DFT results

## orthorhombic Ir₅Al in Cmmm, no. 65
DFT-r2SCAN results
lattice constant a: 11.53 Å
lattice constant b: 11.61 Å
lattice constant c: 7.599 Å

## monoclinic GaAl₃As₂PBi in Cm, no. 8
DFT-r2SCAN results
calculated band gap: 0.5 eV

## orthorhombic MgCd₂ZnTe₂S₂ in Cmm2, no. 35
DFT-r2SCAN results
volume: 28 Å³/atom

## (11-20) trigonal Co₂NiAl₃ surface in P3m1, no. 156, 5.4 Å thick film
DFT-HSE06 results
remark: doubtful
work function: 4.3 eV

## hexagonal Pt₅Al in P-62m, no. 189, Hᵢ[0] center, 36-atom supercell
DFT (LDA) results
density of states within about 0.4 eV of the Fermi level: 0.892 states/eV per atom

## tetragonal TiPd₂ in I4/mmm, no. 139, Na_Ti center, site fraction 1/9
DFT-r2SCAN results
lattice constant a: 3.231 Å
lattice constant c: 8.823 Å
mean distance from the doped site to its 14 nearest neighbours: 2.917 Å
change in volume per atom: 0.847 %

## CaNiGa4 in Pmma, (001) surface, 13.6 Å film
PET-OMat-S (machine-learned potential) results
surface energy: 0.6 J/m2

## monoclinic BaSiP₂O₈ in C2/m, no. 12, Mo_Si center, site fraction 1/4
DFT-PBEsol results
substitution energy: 3.7 eV

## tetragonal Ba₂Ca₂SbBiS in I4mm, no. 107
MACE-MPA-0 (machine-learned potential) results
bulk modulus: 29 GPa

## triclinic Sn₂SSe₃ in P1, no. 1
RS-DDH results
calculated widest gap near the Fermi level: 1.393 eV
calculated gap between filled and empty levels: 1.393 eV

## (010) orthorhombic Cd₂HgS₂Te surface in Imm2, no. 44, 12.9 Å thick film
DFT-PBEsol results
ionization energy: 5.1 eV

## monoclinic CsHgFCl₂ in P2₁/m, no. 11, S_F center, site fraction 1/6
r2SCAN+D4 results
calculated widest gap near the Fermi level: 1.310 eV
calculated gap between filled and empty levels: 1.310 eV

## CdIn2O4 in I41/amd
sX-LDA results
calculated widest gap near the Fermi level: 2.299 eV
calculated gap between filled and empty levels: 2.299 eV

## trigonal YNi₆Ge₆ in P-31m, no. 162, V_Ge[0] center (site 1 of 3), 39-atom supercell
AM05 results
density of states within about 0.4 eV of the Fermi level: 0.586 states/eV per atom

## Sr2AsI in R-3m
HISS results
calculated smallest direct gap: 2.586 eV

## (100) monoclinic Mg₃Ag₂Ga₉ surface in C2/m, no. 12, 12.0 Å thick film
WC results
remark: doubtful: it includes the strain energy of another functional's geometry
surface energy: 0.8 J/m2